Relaxed structures from a DFT study of Sb substituting for Si at the coincidence interface of Pnma NiSi(010) with two sheets of graphene

They can include metastable forms and reference structures, such as a clean host or a free molecule. Learned potentials proposed many of the starting structures, and made any amorphous part.

A slab (C84Ni65SbSi64), relaxed in r2SCAN+rVV10 with the first 58 atoms held:
214
Lattice="5.0979 5.5565 0 -10.1958 11.1131 0 0 0 31.92" pbc="T T F"
C -0.594 2.065 9.863
C 0.781 2.507 9.867
C -1.647 3.036 9.866
C 1.106 3.917 9.866
C -1.322 4.446 9.875
C 2.48 4.359 9.868
C 0.053 4.889 9.871
C -3.749 4.976 9.891
C -2.375 5.417 9.891
C 2.805 5.77 9.868
C -4.802 5.947 9.9
C 4.179 6.213 9.862
C 0.378 6.3 9.873
C 1.752 6.742 9.866
C -2.049 6.828 9.9
C -0.675 7.27 9.892
C -4.477 7.357 9.908
C -3.103 7.799 9.903
C -6.905 7.886 9.902
C 2.077 8.152 9.867
C -5.531 8.328 9.909
C -0.35 8.68 9.893
C -7.959 8.858 9.888
C 1.024 9.122 9.882
C -2.778 9.209 9.908
C -5.206 9.739 9.904
C -1.403 9.651 9.904
C -3.831 10.181 9.909
C -7.634 10.268 9.876
C -6.26 10.71 9.884
C -1.078 11.061 9.904
C -8.687 11.239 9.863
C -3.506 11.59 9.909
C -2.132 12.033 9.91
C -5.935 12.12 9.878
C -8.362 12.648 9.864
C -4.56 12.562 9.895
C -6.988 13.09 9.866
C -4.235 13.972 9.882
C -6.663 14.5 9.867
C -5.289 14.943 9.87
C -4.963 16.354 9.863
Si -2.741 3.088 13.341
Si 2.358 3.109 13.333
Si -0.199 5.089 13.341
Si -2.754 8.647 13.346
Si -7.851 8.66 13.332
Si -5.306 10.656 13.338
Si -0.206 10.655 13.345
Si -5.287 16.213 13.329
Ni 0.627 1.664 13.402
Ni -1.927 6.532 13.411
Ni 3.173 6.527 13.409
Ni -4.482 7.213 13.417
Ni 0.625 7.204 13.419
Ni -7.029 12.102 13.413
Ni -1.935 12.096 13.412
Ni -4.481 12.772 13.406
C 0.419 0.984 6.502
C -0.634 1.957 6.502
C 2.119 2.836 6.502
C -0.309 3.366 6.503
C 1.065 3.809 6.502
C -2.736 3.895 6.509
C -1.362 4.339 6.507
C 3.818 4.689 6.503
C -3.79 4.868 6.515
C 1.39 5.218 6.503
C -1.037 5.747 6.509
C 2.764 5.662 6.502
C 0.337 6.191 6.507
C -3.465 6.276 6.517
C -2.091 6.72 6.515
C -5.892 6.805 6.521
C 3.09 7.07 6.503
C -4.518 7.249 6.52
C 0.662 7.599 6.509
C -6.946 7.778 6.519
C 2.036 8.043 6.507
C -1.765 8.128 6.517
C -0.391 8.572 6.515
C -4.193 8.658 6.521
C -2.819 9.101 6.521
C -6.621 9.187 6.516
C -5.247 9.631 6.519
C -0.066 9.98 6.517
C -7.674 10.16 6.511
C -2.494 10.51 6.521
C -4.921 11.039 6.517
C -1.12 10.954 6.521
C -3.547 11.483 6.519
C -7.349 11.568 6.508
C -5.975 12.012 6.511
C -8.402 12.541 6.504
C -3.222 12.891 6.517
C -5.649 13.42 6.508
C -4.276 13.864 6.511
C -6.703 14.393 6.504
C -3.95 15.272 6.508
C -5.004 16.246 6.504
Si -0.93 2.233 14.947
Si -3.485 5.946 14.945
Si -6.043 7.805 14.945
Si -0.936 7.795 14.946
Si -3.49 11.514 14.948
Si -6.034 13.36 14.949
Ni 0.73 3.764 14.956
Ni -1.823 4.419 14.96
Ni 3.282 4.428 14.961
Si 1.617 5.946 14.953
Ni -4.378 9.328 14.952
Ni 0.727 9.319 14.952
Ni -6.927 9.989 14.955
Ni -1.829 9.982 14.956
Si -8.586 11.52 14.951
Ni -4.372 14.889 14.955
Ni 0.647 1.665 16.647
Si -2.773 3.157 16.607
Si 2.328 3.175 16.617
Si -0.219 5.016 16.614
Ni -1.903 6.525 16.635
Ni 3.199 6.529 16.646
Ni -4.46 7.213 16.635
Ni 0.645 7.207 16.643
Si -7.876 8.735 16.613
Si -2.777 8.714 16.6
Si -5.329 10.59 16.605
Si -0.227 10.577 16.605
Ni -7.002 12.099 16.646
Ni -1.905 12.094 16.637
Ni -4.456 12.781 16.642
Si -5.314 16.142 16.618
Si -0.951 2.251 18.296
Ni 0.736 3.755 18.299
Ni -1.82 4.426 18.277
Ni 3.286 4.439 18.298
Si -3.51 5.923 18.274
Si 1.595 5.934 18.296
Si -6.059 7.823 18.28
Si -0.958 7.798 18.285
Ni -4.37 9.32 18.274
Ni 0.731 9.303 18.283
Ni -6.917 10.005 18.29
Ni -1.825 9.986 18.27
Si -8.597 11.514 18.306
Si -3.506 11.501 18.282
Si -6.053 13.376 18.297
Ni -4.362 14.886 18.299
Ni -1.924 6.513 19.93
Ni 3.196 6.534 19.947
Ni -4.465 7.202 19.925
Ni 0.639 7.203 19.945
Si -2.786 8.699 19.921
Si -5.314 10.6 19.945
Si -0.234 10.57 19.938
Ni -1.909 12.101 19.92
Ni -4.452 12.787 19.936
Ni 0.645 1.665 19.968
Si -2.768 3.158 19.955
Si 2.334 3.177 19.974
Si -0.238 5.011 19.962
Si -7.864 8.744 19.964
Ni -6.997 12.113 19.969
Si -5.314 16.149 19.973
Ni 0.726 3.741 21.609
Ni -1.847 4.415 21.628
Ni 3.278 4.45 21.639
Si -3.54 5.928 21.623
Si 1.614 5.963 21.627
Si -6.026 7.833 21.579
Si -0.991 7.782 21.601
Ni -4.361 9.329 21.606
Ni 0.715 9.283 21.597
Ni -6.895 10.03 21.621
Ni -1.859 9.977 21.551
Si -3.497 11.538 21.624
Ni -4.357 14.896 21.623
Si -0.98 2.234 21.667
Si -8.581 11.536 21.665
Si -6.012 13.359 21.659
Si -0.238 5.029 23.232
Ni -1.968 6.508 23.246
Ni 0.6 7.226 23.225
Si -2.77 8.668 23.242
Si -0.378 10.5 23.186
Ni -1.9 12.161 23.176
Ni 0.638 1.642 23.315
Si 2.32 3.159 23.29
Ni -4.478 7.16 23.334
Si -7.828 8.739 23.289
Si -5.265 10.6 23.289
Ni -4.41 12.802 23.28
Si -5.342 16.175 23.3
Si -2.79 3.205 23.393
Ni 3.139 6.592 23.351
Ni -6.963 12.127 23.352
Ni 0.778 3.793 24.782
Ni 3.241 4.53 24.802
Ni 0.48 9.218 24.78
Ni -4.306 14.888 24.803
Ni -1.723 4.592 24.883
Si -3.6 5.726 24.922
Ni -4.182 9.389 24.876
Ni -6.861 9.997 24.856
Si -8.606 11.427 24.941
Si 1.441 5.913 24.985
Si -6.009 7.958 25.003
Si -6.124 13.603 24.988
Si -3.045 11.47 25.11
Si -0.734 7.009 25.208
Ni -0.769 11.322 25.286
Ni -5.193 11.672 25.326
Si -1.795 9.252 25.412
Sb -0.953 2.143 25.503

A slab (C84Ni65SbSi64), relaxed in r2SCAN+rVV10 with the first 58 atoms held:
214
Lattice="5.0979 5.5565 0 -10.1958 11.1131 0 0 0 31.92" pbc="T T F"
C -0.594 2.065 9.863
C 0.781 2.507 9.867
C -1.647 3.036 9.866
C 1.106 3.917 9.866
C -1.322 4.446 9.875
C 2.48 4.359 9.868
C 0.053 4.889 9.871
C -3.749 4.976 9.891
C -2.375 5.417 9.891
C 2.805 5.77 9.868
C -4.802 5.947 9.9
C 4.179 6.213 9.862
C 0.378 6.3 9.873
C 1.752 6.742 9.866
C -2.049 6.828 9.9
C -0.675 7.27 9.892
C -4.477 7.357 9.908
C -3.103 7.799 9.903
C -6.905 7.886 9.902
C 2.077 8.152 9.867
C -5.531 8.328 9.909
C -0.35 8.68 9.893
C -7.959 8.858 9.888
C 1.024 9.122 9.882
C -2.778 9.209 9.908
C -5.206 9.739 9.904
C -1.403 9.651 9.904
C -3.831 10.181 9.909
C -7.634 10.268 9.876
C -6.26 10.71 9.884
C -1.078 11.061 9.904
C -8.687 11.239 9.863
C -3.506 11.59 9.909
C -2.132 12.033 9.91
C -5.935 12.12 9.878
C -8.362 12.648 9.864
C -4.56 12.562 9.895
C -6.988 13.09 9.866
C -4.235 13.972 9.882
C -6.663 14.5 9.867
C -5.289 14.943 9.87
C -4.963 16.354 9.863
Si -2.741 3.088 13.341
Si 2.358 3.109 13.333
Si -0.199 5.089 13.341
Si -2.754 8.647 13.346
Si -7.851 8.66 13.332
Si -5.306 10.656 13.338
Si -0.206 10.655 13.345
Si -5.287 16.213 13.329
Ni 0.627 1.664 13.402
Ni -1.927 6.532 13.411
Ni 3.173 6.527 13.409
Ni -4.482 7.213 13.417
Ni 0.625 7.204 13.419
Ni -7.029 12.102 13.413
Ni -1.935 12.096 13.412
Ni -4.481 12.772 13.406
C 0.423 1.157 6.503
C -0.631 2.13 6.503
C 2.122 3.01 6.503
C -0.306 3.539 6.505
C 1.068 3.983 6.504
C -2.733 4.068 6.511
C -1.359 4.512 6.509
C 3.821 4.862 6.503
C -3.787 5.041 6.517
C 1.394 5.391 6.505
C 2.768 5.835 6.504
C -1.034 5.92 6.511
C -3.462 6.449 6.519
C 0.34 6.364 6.509
C -2.088 6.893 6.517
C -5.889 6.979 6.521
C 3.093 7.243 6.504
C -4.515 7.422 6.522
C 0.665 7.772 6.511
C -6.943 7.952 6.519
C 2.039 8.216 6.508
C -1.762 8.302 6.519
C -0.388 8.745 6.517
C -4.19 8.831 6.521
C -2.816 9.275 6.522
C -6.617 9.36 6.517
C -5.243 9.804 6.519
C -9.045 9.889 6.508
C -0.063 10.154 6.519
C -7.671 10.333 6.511
C -2.49 10.683 6.522
C -1.117 11.127 6.522
C -4.918 11.212 6.517
C -7.346 11.741 6.508
C -3.544 11.656 6.519
C -5.972 12.185 6.511
C -8.399 12.714 6.505
C -3.219 13.064 6.517
C -5.646 13.594 6.509
C -4.272 14.037 6.511
C -6.7 14.567 6.505
C -5.001 16.419 6.505
Si -0.931 2.234 14.946
Si -3.487 5.946 14.947
Si -6.04 7.804 14.944
Si -0.935 7.796 14.945
Si -3.491 11.512 14.947
Si -6.033 13.361 14.949
Ni 0.729 3.765 14.956
Ni -1.824 4.419 14.961
Ni 3.281 4.429 14.957
Si 1.616 5.948 14.954
Ni -4.378 9.328 14.953
Ni 0.727 9.319 14.953
Ni -6.927 9.989 14.954
Ni -1.829 9.982 14.956
Si -8.587 11.52 14.951
Ni -4.372 14.889 14.957
Ni 0.645 1.667 16.647
Si -2.776 3.159 16.611
Si 2.325 3.177 16.615
Si -0.22 5.016 16.616
Ni -1.903 6.526 16.634
Ni 3.197 6.532 16.645
Ni -4.458 7.211 16.639
Ni 0.642 7.209 16.645
Si -7.873 8.731 16.609
Si -2.776 8.713 16.6
Si -5.327 10.589 16.606
Si -0.226 10.575 16.607
Ni -7.002 12.099 16.644
Ni -1.903 12.092 16.631
Ni -4.455 12.78 16.642
Si -5.317 16.145 16.615
Si -0.951 2.251 18.298
Ni 0.734 3.757 18.301
Ni -1.821 4.427 18.279
Ni 3.286 4.443 18.294
Si -3.508 5.925 18.278
Si 1.595 5.939 18.297
Si -6.061 7.817 18.283
Si -0.964 7.798 18.292
Ni -4.367 9.317 18.276
Ni 0.725 9.305 18.294
Ni -6.918 10.001 18.285
Ni -1.823 9.985 18.27
Si -8.6 11.513 18.301
Si -3.498 11.497 18.277
Si -6.054 13.382 18.287
Ni -4.363 14.887 18.291
Ni -1.929 6.521 19.944
Ni -4.463 7.206 19.922
Ni 0.634 7.207 19.947
Si -2.784 8.711 19.936
Si -5.314 10.597 19.936
Si -0.248 10.572 19.949
Ni -6.996 12.112 19.949
Ni -1.912 12.094 19.936
Ni -4.452 12.785 19.922
Ni 0.646 1.665 19.969
Si -2.766 3.159 19.951
Si 2.341 3.177 19.966
Si -0.243 5.02 19.955
Ni 3.197 6.536 19.956
Si -7.867 8.736 19.953
Si -5.315 16.15 19.967
Ni 0.732 3.745 21.589
Ni -1.853 4.424 21.63
Ni 3.283 4.455 21.64
Si -3.548 5.939 21.632
Si 1.617 5.957 21.616
Si -6.014 7.833 21.581
Si -0.995 7.781 21.62
Ni -4.365 9.328 21.603
Ni 0.716 9.283 21.574
Ni -6.903 10.027 21.59
Ni -1.87 9.956 21.617
Si -8.581 11.531 21.648
Si -3.513 11.532 21.619
Si -6.016 13.361 21.641
Ni -4.361 14.895 21.616
Si -0.975 2.251 21.657
Ni -1.905 12.153 23.145
Si -0.205 5.032 23.229
Ni 0.618 7.219 23.2
Si -0.347 10.527 23.176
Ni 0.648 1.651 23.317
Si 2.323 3.162 23.291
Ni -1.963 6.503 23.257
Si -7.835 8.738 23.268
Si -2.783 8.652 23.315
Si -5.306 10.601 23.257
Ni -6.978 12.123 23.314
Ni -4.421 12.805 23.269
Si -5.331 16.179 23.301
Si -2.877 3.284 23.432
Ni 3.175 6.625 23.362
Ni -4.477 7.123 23.386
Ni 0.788 3.777 24.807
Ni 3.27 4.51 24.79
Ni 0.281 9.136 24.783
Ni -4.248 9.37 24.834
Ni -4.307 14.894 24.801
Si -0.979 2.445 24.895
Ni -1.672 4.639 24.917
Ni -6.878 9.976 24.854
Si -8.587 11.433 24.938
Si -3.655 5.592 24.979
Si 1.532 5.915 24.967
Si -6.049 7.935 24.998
Si -3.098 11.467 24.983
Si -6.122 13.589 24.984
Si -0.65 6.899 25.185
Ni -0.823 11.316 25.284
Ni -5.232 11.652 25.301
Sb -1.964 9.165 26.174

A slab (C84Ni65SbSi64), relaxed in r2SCAN+rVV10 with the first 58 atoms held:
214
Lattice="5.0979 5.5565 0 -10.1958 11.1131 0 0 0 31.92" pbc="T T F"
C -0.594 2.065 9.863
C 0.781 2.507 9.867
C -1.647 3.036 9.866
C 1.106 3.917 9.866
C -1.322 4.446 9.875
C 2.48 4.359 9.868
C 0.053 4.889 9.871
C -3.749 4.976 9.891
C -2.375 5.417 9.891
C 2.805 5.77 9.868
C -4.802 5.947 9.9
C 4.179 6.213 9.862
C 0.378 6.3 9.873
C 1.752 6.742 9.866
C -2.049 6.828 9.9
C -0.675 7.27 9.892
C -4.477 7.357 9.908
C -3.103 7.799 9.903
C -6.905 7.886 9.902
C 2.077 8.152 9.867
C -5.531 8.328 9.909
C -0.35 8.68 9.893
C -7.959 8.858 9.888
C 1.024 9.122 9.882
C -2.778 9.209 9.908
C -5.206 9.739 9.904
C -1.403 9.651 9.904
C -3.831 10.181 9.909
C -7.634 10.268 9.876
C -6.26 10.71 9.884
C -1.078 11.061 9.904
C -8.687 11.239 9.863
C -3.506 11.59 9.909
C -2.132 12.033 9.91
C -5.935 12.12 9.878
C -8.362 12.648 9.864
C -4.56 12.562 9.895
C -6.988 13.09 9.866
C -4.235 13.972 9.882
C -6.663 14.5 9.867
C -5.289 14.943 9.87
C -4.963 16.354 9.863
Si -2.741 3.088 13.341
Si 2.358 3.109 13.333
Si -0.199 5.089 13.341
Si -2.754 8.647 13.346
Si -7.851 8.66 13.332
Si -5.306 10.656 13.338
Si -0.206 10.655 13.345
Si -5.287 16.213 13.329
Ni 0.627 1.664 13.402
Ni -1.927 6.532 13.411
Ni 3.173 6.527 13.409
Ni -4.482 7.213 13.417
Ni 0.625 7.204 13.419
Ni -7.029 12.102 13.413
Ni -1.935 12.096 13.412
Ni -4.481 12.772 13.406
C 0.445 1.114 6.505
C -0.609 2.087 6.505
C 2.144 2.966 6.505
C -0.284 3.496 6.506
C 1.09 3.939 6.505
C -2.711 4.025 6.512
C -1.337 4.469 6.51
C 3.843 4.819 6.505
C -3.765 4.998 6.518
C 1.416 5.348 6.506
C 2.79 5.792 6.505
C -1.012 5.877 6.512
C 0.362 6.321 6.51
C -3.439 6.406 6.52
C -2.066 6.85 6.518
C -5.867 6.935 6.523
C 3.115 7.2 6.505
C -4.493 7.379 6.523
C 0.688 7.729 6.512
C -6.921 7.908 6.521
C 2.061 8.173 6.51
C -1.74 8.258 6.52
C -0.366 8.702 6.518
C -4.168 8.787 6.523
C -2.794 9.231 6.523
C -6.595 9.317 6.518
C -9.023 9.846 6.51
C -5.221 9.761 6.521
C -0.041 10.111 6.52
C -7.649 10.29 6.513
C -2.468 10.64 6.523
C -1.094 11.083 6.523
C -4.896 11.169 6.519
C -3.522 11.613 6.521
C -7.323 11.698 6.51
C -5.95 12.142 6.513
C -8.377 12.671 6.506
C -3.197 13.021 6.519
C -5.624 13.55 6.51
C -4.25 13.994 6.513
C -6.678 14.523 6.506
C -4.979 16.376 6.506
Si -0.931 2.232 14.948
Si -3.486 5.944 14.945
Si -6.041 7.804 14.946
Si -0.936 7.796 14.943
Si -3.488 11.512 14.946
Si -6.035 13.364 14.946
Ni 0.728 3.763 14.956
Ni -1.824 4.418 14.961
Ni 3.28 4.429 14.96
Si 1.616 5.945 14.951
Ni -4.377 9.328 14.954
Ni 0.728 9.319 14.952
Ni -6.928 9.989 14.954
Ni -1.828 9.981 14.957
Si -8.588 11.523 14.953
Ni -4.372 14.891 14.954
Si -2.774 3.159 16.611
Si 2.32 3.181 16.619
Si -0.221 5.013 16.617
Ni -1.902 6.524 16.631
Ni 3.193 6.532 16.649
Ni -4.455 7.212 16.635
Ni 0.643 7.207 16.635
Si -7.874 8.733 16.609
Si -2.771 8.715 16.604
Si -5.327 10.593 16.601
Si -0.227 10.575 16.607
Ni -7.002 12.103 16.641
Ni -1.902 12.093 16.639
Ni -4.455 12.782 16.636
Si -5.32 16.146 16.616
Ni 0.642 1.669 16.651
Si -0.959 2.249 18.306
Ni 0.728 3.759 18.312
Ni -1.823 4.424 18.288
Ni 3.278 4.447 18.299
Si -3.508 5.923 18.277
Si 1.586 5.944 18.301
Si -6.051 7.824 18.276
Si -0.958 7.791 18.287
Ni -4.364 9.319 18.27
Ni 0.728 9.3 18.282
Ni -6.915 10.007 18.277
Ni -1.819 9.981 18.284
Si -8.601 11.514 18.299
Si -3.501 11.5 18.275
Si -6.053 13.385 18.285
Ni -4.364 14.889 18.29
Ni -1.928 6.513 19.945
Ni -4.46 7.194 19.934
Si -7.859 8.739 19.943
Si -2.783 8.686 19.92
Si -5.308 10.606 19.929
Si -0.221 10.567 19.947
Ni -6.993 12.115 19.945
Ni -1.902 12.102 19.909
Ni -4.45 12.791 19.923
Ni 0.643 1.666 19.966
Si -2.791 3.166 19.965
Si 2.338 3.178 19.97
Si -0.245 5.021 19.968
Ni 3.183 6.54 19.968
Ni 0.623 7.207 19.956
Si -5.323 16.154 19.962
Ni -1.861 9.976 21.527
Ni 0.722 3.749 21.601
Ni -1.856 4.416 21.646
Ni 3.272 4.456 21.637
Si 1.582 5.965 21.646
Si -6.025 7.845 21.565
Ni -4.358 9.334 21.592
Ni 0.701 9.275 21.629
Ni -6.889 10.032 21.591
Si -8.569 11.525 21.633
Si -3.497 11.542 21.611
Si -6.013 13.362 21.638
Ni -4.355 14.891 21.596
Si -0.975 2.246 21.652
Si -3.517 5.943 21.658
Si -0.989 7.747 21.656
Si -2.782 8.681 23.223
Si -0.397 10.536 23.163
Ni -1.909 12.189 23.154
Ni 0.655 1.64 23.286
Si 2.329 3.156 23.283
Si -0.241 5.006 23.273
Ni -1.975 6.504 23.349
Ni 3.182 6.578 23.333
Ni -4.489 7.181 23.334
Ni 0.586 7.178 23.302
Si -7.838 8.769 23.273
Si -5.274 10.612 23.265
Ni -6.966 12.125 23.317
Ni -4.406 12.812 23.269
Si -5.304 16.158 23.282
Si -2.851 3.186 23.388
Ni 0.777 3.722 24.802
Ni 3.315 4.491 24.788
Ni 0.414 9.244 24.773
Ni -6.877 10.025 24.846
Ni -4.298 14.896 24.821
Si -0.963 2.333 24.934
Ni -1.761 4.49 24.882
Si -3.631 5.697 24.908
Si 1.583 5.837 24.913
Ni -4.203 9.427 24.861
Si -8.617 11.457 24.949
Si -6.019 8.004 25.001
Si -6.115 13.576 24.98
Si -3.067 11.573 25.1
Ni -0.781 11.385 25.259
Ni -5.207 11.667 25.32
Si -1.876 9.395 25.358
Sb -0.693 6.925 25.774
